[r²SCAN molecular dynamics] hydroxylated monoclinic HfO2(-111) (2.3 terminal and 2.3 bridging OH per nm²) with OH replaced by Cl at 3.1 per nm², recoil ejection of HfCl2 from the surface, collective outward surface-normal recoil of 18.42 eV on HfCl2 with its co-shared ligands, 5 Hf-O and 3 Cl-Hf substrate bonds, Hf 1.83 Å below the highest atom, 1.31 nm² cell, 0 K, one trajectory, ejecta = kicked atoms and ligands that came along, less those that separated: kinetic energy of the departing fragment along the normal (at 14.8 fs) = 16.09 eV, kinetic energy of the departing fragment along the normal (at 29.8 fs) = 12.55 eV, kinetic energy of the departing fragment along the normal (at 46.3 fs) = 9.61 eV, kinetic energy of the departing fragment along the normal (at 65.8 fs) = 7.30 eV, kinetic energy of the departing fragment along the normal (at 88.3 fs) = 5.09 eV, kinetic energy of the departing fragment along the normal (at 116.8 fs) = 3.27 eV